Calculated properties

amorphous Si3N4 with 4.3 NH2 and 4.3 NH per nm², reaction [C2H3O2]* + MoOF4 → F* + [C2H3O2]MoOF3 at a full inhibitor layer of acetic acid (bound by AcOH + NH2* → C2H3O2* + NH3; 4.3 per nm²), 1.16 nm² cell, gas at 10 Pa by transition-state theory on rev-vdW-DF2//r2SCAN+rVV10 (remark: not checked against measurements; a higher saddle may lie on the way; an unconfirmed saddle; its edge-sharing tetrahedra may be unusually reactive; one patch of a glass that a learned potential made; the slab has a lower form; with estimated vibrations) → log10[k(400 °C)/s⁻¹] for the adsorbed precursor state reacting -0.5
OH-terminated amorphous SiO2 (4.1 OH nm⁻²), reaction O-[C2H6ClSi]* + HfCl4 → O-HfCl3* + [C2H6ClSi]Cl at a full inhibitor layer of dichlorodimethylsilane (bound by SiMe2Cl2 + H* → SiC2H6Cl* + HCl; 2.8 per nm²), at a gas pressure of 10 Pa, in a 1.45 nm² simulation cell by transition-state theory on ωB97M-V//r2SCAN+rVV10 (remark: not checked against measurements; one patch of a glass that a learned potential made; the slab has a lower form; with estimated vibrations) → log10[k(250 °C)/s⁻¹] for the adsorbed precursor state reacting -4.9
clean Ru(0001), reaction TiCl4 → TiCl3* + Cl* at a full inhibitor layer of butanethiol (bound by BuSH → C4H9S* + ½ H2; 5.7 per nm²), less one molecule per cell,, at a gas pressure of 10 Pa, in a 1.57 nm² simulation cell by transition-state theory on rev-vdW-DF2//r2SCAN+rVV10 (remark: not checked against measurements; each molecule is taken to wait as the bound ion; from a constrained structure, not a true saddle; the adsorbed precursor is ionized, so this holds only at about one per cell; the inhibitors move aside, over an unknown barrier; the top may be a constrained point on the way into the layer; with estimated vibrations) → log10[k(250 °C)/s⁻¹] for the adsorbed precursor state reacting 2.2
OH-terminated amorphous Al2O3 (7.2 OH nm⁻²), reaction O-H* + Mo(PhEt)2 → O-Mo(PhEt)(PhEt·H)* (Mo(PhEt)2 = bis(ethylbenzene)molybdenum) at a full inhibitor layer of acetylacetone (enol) (bound by Hacac + OH* → C5H7O2* + H2O; 3.6 per nm²), at a gas pressure of 10 Pa, in a 1.11 nm² simulation cell by transition-state theory on HSE06-D3(BJ)//r2SCAN+rVV10 (remark: not checked against measurements; a higher saddle may lie on the way; crowded by its periodic images; one patch of a glass that a learned potential made; the slab has a lower form; with estimated vibrations) → log10[k(250 °C)/s⁻¹] for the adsorbed precursor state reacting -36.6